Computed values

Crystal & Symmetry & Theory & Result \\
\hline
Mn$_3$O$_2$F$_4$ & C2 & hybrid DFT (HSE06) & sizes of the largest moments within atomic spheres (Mn) 4.08 μB \\
Fe2HfSnO6 & P1 & r2SCAN+U & electrons per atom (filled shells, Fe 3d) 6.2; band centre from the valence band top (filled shells, Fe 3d) -3.44 eV; electrons per atom (filled shells, Hf 5d) 1.7; band centre from the valence band top (filled shells, Hf 5d) -5.09 eV; electrons per atom (filled shells, Sn 5s) 0.6; band centre from the valence band top (filled shells, Sn 5s) -8.17 eV \\